Simulation summary

hydrogen loss from adsorbed HCOOH (HCOOH* → HCOO* + H*) on the Ir(211) slab carrying 1.6 preadsorbed C5H4Me groups per nm² (in-plane cell area 1.82 nm²) was studied in r2SCAN+rVV10//rev-vdW-DF2 (remark: the same calculation in rev-vdW-DF2 missed its lab check on clean surfaces' barriers), where its ETS − EIS, with the adsorbed reactant as initial state equals 0.19 eV and its Ea,rev (from separately adsorbed products) equals 1.58 eV.

H loss from adsorbed N2H4 to give NH2NH* and H* on Ru(10-15) after preadsorption of 1.8 C5H5 per nm² (in-plane cell area 1.69 nm²) was studied in r2SCAN+rVV10//rev-vdW-DF2 (remark: the same calculation in rev-vdW-DF2 missed its lab check on clean surfaces' barriers; the clean surface's cell may differ in width), where its transition-state energy relative to that on the clean surface, both referenced to the gas phase equals 0.29 eV.